Computed values

[r²SCAN] ZnThWO6 (Cm): net moment = 0.00 μB/atom
[GGA-PBE] Ce4BiN2Te (P4mm, No. 99): density = 7.62 g/cm³, energy above competing phases = 40 meV/atom, cohesive energy = 5.37 eV/atom, states at Fermi level = 3.07 per eV per atom
[G0W0 with spin-orbit coupling] TlSr(NO2)3 (Cm): calculated band gap = 6.38 eV
[HSE06] Sr2CrVO6 (strontium chromium vanadium oxide) (Fm-3m, No. 225): net moment = 0.00 μB/atom
[r²SCAN] TlCuS (thallium copper sulfide) (Pnma, No. 62): volume = 21.4 Å³/atom
[GGA-PBE] intermetallic Ta3W2Ni2Os (P4mm, No. 99): energy of formation = -0.24 eV/atom
[r²SCAN] intermetallic Co2ZnAl4 (C2/m, No. 12): density = 5.00 g/cm³, energy above competing phases = 46 meV/atom, cohesive energy = 3.94 eV/atom, states at Fermi level = 0.31 per eV per atom
[HSE06] Cs2PdBi2 (Cmcm): net moment = 0.00 μB/atom
[GGA-PBE] MgNiSi2 (magnesium nickel silicide) (Cmcm, No. 63): energy of formation = -0.30 eV/atom
[GGA-PBE] ZnSO4 (P3121): density = 3.17 g/cm³, energy above competing phases = 10 meV/atom, cohesive energy = 4.18 eV/atom; vs measured: ZnSO4 (Pnma): cohesive energy = 2389 kJ/mol (atomisation enthalpy at 298 K); ZnSO4 (zinkosite, Pnma): density = 3.883 g/cm³ (298 K)
[r²SCAN] CuNi2TeO6 (P1, No. 1): volume = 10.5 Å³/atom
[GGA-PBE] HfTaN2 (P63/mmc): bulk modulus = 296 GPa
[DD-RSH-CAM with spin-orbit coupling] cubic Na3PSe4 (I-43m): calculated band gap = 2.75 eV
[r²SCAN] intermetallic Ca9Cu7Ag2 (Pmmm, No. 47): density = 3.54 g/cm³, energy above competing phases = 63 meV/atom, cohesive energy = 2.96 eV/atom, states at Fermi level = 0.48 per eV per atom
[r²SCAN] EuIr3P (europium iridium phosphide) (I4mm, No. 107): bulk modulus = 205 GPa
[a calculation of effective masses (r²SCAN on HSE06's structure, without spin-orbit coupling)] ZnBeSe2 (zinc beryllium selenide) (I-42d, No. 122): hole mass in the lightest direction = 0.65 mₑ, hole mass in the heaviest direction = 0.66 mₑ, density-of-states mass of the holes = 1.29 mₑ, holes' distance to the next band at their edge = 0.03 eV, holes' least distance to the next band, among the states near their edge = 0.00 eV